Formula; Case; Theory; Remark; Result
Ga-site-doped InGaZnO4 (R3m, Si/(Si + Ga) = 4 at.%, N_Si = 4.9×10²⁰ cm⁻³); crystal with Ga and Zn in separate layers, periodic array of neutral dopants, at the undoped r2SCAN lattice, no spin-orbit coupling; r2SCAN; not checked against measurements; "v_doped/v_undoped (band velocity at the Fermi surface, supercell folding corrected) 1; spectral weight retained by the unfolded band at E_F 99 %; projection of the band onto Si atoms at the Fermi surface 0.4 %; replaced-atom character of the undoped band at the Fermi surface 0.6 %"
c-Si (Fd-3m) at a substitutional O doping level of 7.7×10²⁰ cm⁻³ (atomic fraction 1.56%); periodic array of neutral dopants, at the undoped r2SCAN lattice, site symmetry mm2, no spin-orbit coupling; LAK on r2SCAN geometries; not checked against measurements; "conduction electron group velocity as a fraction of the undoped band's at the filling level for one electron per dopant atom, corrected for folding by the dopant superlattice 0.91; Bloch character of the unfolded conduction band at the filling level for one electron per dopant atom 74 %; projection of the conduction band onto O atoms at the Fermi energy for one electron per dopant atom 1.4 %; projection of the pristine host conduction band onto the atom the dopant replaces, at the Fermi energy assuming one electron per dopant 1.6 %"
P63mc AlN containing 1.3×10²¹ cm⁻³ of Se_N substitutional defects (2.78% of N sites); periodic array of neutral dopants, at the undoped r2SCAN lattice, site symmetry m, no spin-orbit coupling; TASK on r2SCAN geometries; not checked against measurements; "conduction electron group velocity as a fraction of the undoped band's at the filling level for one electron per dopant atom, corrected for folding by the dopant superlattice 0.89; Bloch character of the unfolded conduction band at the filling level for one electron per dopant atom 69 %; projection of the conduction band onto Se atoms at the Fermi energy for one electron per dopant atom 1.9 %; projection of the pristine host conduction band onto the atom the dopant replaces, at the Fermi energy assuming one electron per dopant 1.0 %"
MgZnO2 (Pmc2₁) with Nb replacing 3.12% of the Zn atoms, a dopant density of 6.6×10²⁰ cm⁻³; ordered alloy, periodic array of neutral dopants, at the undoped r2SCAN lattice, no spin-orbit coupling; TASK on r2SCAN geometries; not checked against measurements; "v_doped/v_undoped (band velocity at the Fermi surface, supercell folding corrected) 0.97; spectral weight retained by the unfolded band at E_F 96 %; projection of the band onto Nb atoms at the Fermi surface 2.2 %; replaced-atom character of the undoped band at the Fermi surface 1.1 %"
Sn_Zn-doped MgZnO2 (Pmc21) at 12.5% site fraction, 2.6×10²¹ Sn/cm³; ordered alloy, periodic array of neutral dopants, at the undoped r2SCAN lattice, no spin-orbit coupling; TASK on r2SCAN geometries; "not checked against measurements; the host is distorted throughout the cell"; "conduction electron group velocity as a fraction of the undoped band's at the filling level for one electron per dopant atom, corrected for folding by the dopant superlattice 0.77; Bloch character of the unfolded conduction band at the filling level for one electron per dopant atom 76 %; projection of the conduction band onto Sn atoms at the Fermi energy for one electron per dopant atom 10 %; projection of the pristine host conduction band onto the atom the dopant replaces, at the Fermi energy assuming one electron per dopant 4.3 %"
CdTe:As (F-43m, N_As = 9.0×10²⁰ cm⁻³, 6.25% of Te sites); periodic array of neutral dopants, at the undoped r2SCAN+rVV10 lattice, no spin-orbit coupling; LAK on r2SCAN geometries; not checked against measurements; "v_doped/v_undoped (band velocity at the Fermi surface, supercell folding corrected) 1.01; spectral weight retained by the unfolded band at E_F 80 %; projection of the band onto As atoms at the Fermi surface 12 %; replaced-atom character of the undoped band at the Fermi surface 5.2 %"
GaAs:Ca (F-43m, N_Ca = 3.4×10²⁰ cm⁻³, 1.56% of Ga sites); periodic array of neutral dopants, at the undoped r2SCAN lattice, no spin-orbit coupling; r2SCAN; not checked against measurements; "v_doped/v_undoped (band velocity at the Fermi surface, supercell folding corrected) 0.73; spectral weight retained by the unfolded band at E_F 72 %; projection of the band onto Ca atoms at the Fermi surface 3.3 %; replaced-atom character of the undoped band at the Fermi surface 0.4 %"
2H-phase MoSe2 (P63/mmc) with 6.25% substitution of Te for Se (dopant density 2.0×10²¹ cm⁻³); bulk layered crystal, periodic array of neutral dopants, at the undoped r2SCAN+rVV10 lattice, no spin-orbit coupling; TASK on r2SCAN+rVV10 geometries; not checked against measurements; "conduction electron group velocity as a fraction of the undoped band's at the filling level for one electron per dopant atom, corrected for folding by the dopant superlattice 1.04; Bloch character of the unfolded conduction band at the filling level for one electron per dopant atom 96 %; projection of the conduction band onto Te atoms at the Fermi energy for one electron per dopant atom 1.8 %; projection of the pristine host conduction band onto the atom the dopant replaces, at the Fermi energy assuming one electron per dopant 1.1 %"
c-Si (Fd-3m) at a substitutional Pb doping level of 3.9×10²⁰ cm⁻³ (atomic fraction 0.781%); periodic array of neutral dopants, at the undoped r2SCAN lattice, no spin-orbit coupling; TASK on r2SCAN geometries; not checked against measurements; "conduction electron group velocity as a fraction of the undoped band's at the filling level for one electron per dopant atom, corrected for folding by the dopant superlattice 1; Bloch character of the unfolded conduction band at the filling level for one electron per dopant atom 97 %; projection of the conduction band onto Pb atoms at the Fermi energy for one electron per dopant atom 1.3 %; projection of the pristine host conduction band onto the atom the dopant replaces, at the Fermi energy assuming one electron per dopant 0.8 %"
GaAs:Zr (F-43m, N_Zr = 6.9×10²⁰ cm⁻³, 3.12% of Ga sites); periodic array of neutral dopants, at the undoped r2SCAN lattice, no spin-orbit coupling; TASK on r2SCAN geometries; not checked against measurements; "conduction electron group velocity as a fraction of the undoped band's at the filling level for one electron per dopant atom, corrected for folding by the dopant superlattice 0.88; Bloch character of the unfolded conduction band at the filling level for one electron per dopant atom 82 %; projection of the conduction band onto Zr atoms at the Fermi energy for one electron per dopant atom 5.3 %; projection of the pristine host conduction band onto the atom the dopant replaces, at the Fermi energy assuming one electron per dopant 1.9 %"
Te-doped InAlP2 (P4̅m2), 3.12% Te_P, 6.8×10²⁰ cm⁻³; ordered alloy, periodic array of neutral dopants, at the undoped r2SCAN lattice, no spin-orbit coupling; r2SCAN; not checked against measurements; "v_doped/v_undoped (band velocity at the Fermi surface, supercell folding corrected) 1; spectral weight retained by the unfolded band at E_F 91 %; projection of the band onto Te atoms at the Fermi surface 2.2 %; replaced-atom character of the undoped band at the Fermi surface 1.2 %"
Zn-site-doped InGaZnO4 (R3m, B/(B + Zn) = 6.25 at.%, N_B = 7.7×10²⁰ cm⁻³); crystal with Ga and Zn in separate layers, periodic array of neutral dopants, at the undoped r2SCAN lattice, site symmetry m, no spin-orbit coupling; TASK on r2SCAN geometries; "not checked against measurements; another form is close in energy, and other methods may prefer it"; "v_doped/v_undoped (band velocity at the Fermi surface, supercell folding corrected) 0.99; spectral weight retained by the unfolded band at E_F 96 %; projection of the band onto B atoms at the Fermi surface 0.2 %; replaced-atom character of the undoped band at the Fermi surface 0.5 %"
InSb (F-43m) with Sc on 3.12% of the In sites (4.5×10²⁰ cm⁻³); periodic array of neutral dopants, at the undoped r2SCAN+rVV10 lattice, no spin-orbit coupling; HSE06 on r2SCAN geometries; not checked against measurements; "conduction electron group velocity as a fraction of the undoped band's at the filling level for one electron per dopant atom, corrected for folding by the dopant superlattice 0.92; Bloch character of the unfolded conduction band at the filling level for one electron per dopant atom 90 %; projection of the conduction band onto Sc atoms at the Fermi energy for one electron per dopant atom 4.6 %; projection of the pristine host conduction band onto the atom the dopant replaces, at the Fermi energy assuming one electron per dopant 1.7 %"
InAs:N (F-43m, N_N = 5.6×10²⁰ cm⁻³, 3.12% of As sites); periodic array of neutral dopants, at the undoped r2SCAN+rVV10 lattice, no spin-orbit coupling; HSE06 on r2SCAN geometries; not checked against measurements; "conduction electron group velocity as a fraction of the undoped band's at the filling level for one electron per dopant atom, corrected for folding by the dopant superlattice 0.95; Bloch character of the unfolded conduction band at the filling level for one electron per dopant atom 76 %; projection of the conduction band onto N atoms at the Fermi energy for one electron per dopant atom 2.0 %; projection of the pristine host conduction band onto the atom the dopant replaces, at the Fermi energy assuming one electron per dopant 1.2 %"
cubic BN (F-43m) with Be at 6.25% of the B positions and a dopant density of 5.3 × 10²¹ /cm³; periodic array of neutral dopants, at the undoped r2SCAN lattice, no spin-orbit coupling; LAK on r2SCAN geometries; not checked against measurements; "v_doped/v_undoped (band velocity at the Fermi surface, supercell folding corrected) 0.93; spectral weight retained by the unfolded band at E_F 84 %; projection of the band onto Be atoms at the Fermi surface 4.0 %; replaced-atom character of the undoped band at the Fermi surface 1.1 %"